Calculated properties

With B3LYP-D4/C-PCM with 12 explicit outer waters, we obtain for [MoO(OH)3(H2O)](aq) (trigonal bipyramidal, doublet) an average Mo=O bond length of 1.687 Å, a Mo–O(H) bond length (avg.) of 1.963 Å, an average Mo–Ow bond distance of 2.097 Å, a ⟨nHB⟩ donated to outer-shell waters of 5 and a mean number of HOH···solute hydrogen bonds from the outer waters of 5.5.
Calculations on the aqueous [MoO(OH)4]⁻ ion (square pyramidal, doublet) with B3LYP-D4/C-PCM with 12 explicit outer waters yield an average Mo=O bond length of 1.696 Å, a Mo–O(H) bond length (avg.) of 1.987 Å, a ⟨nHB⟩ donated to outer-shell waters of 4 and a mean number of HOH···solute hydrogen bonds from the outer waters of 7.7.